methylated amorphous SiO2 (a model of SiOCH), with 2.8 Si-CH3 and 1.4 OH per nm², butylphosphonic acid adsorbed, 1.45 nm² cell, gas at 10 Pa by transition-state theory on optB88-vdW//r2SCAN+rVV10 (remark: not checked against measurements; one patch of a glass that a learned potential made; the slab may have a lower form) → base-10 logarithm of the equilibrium fractional coverage of the intact adsorbate at 250 °C, without reactions -2.3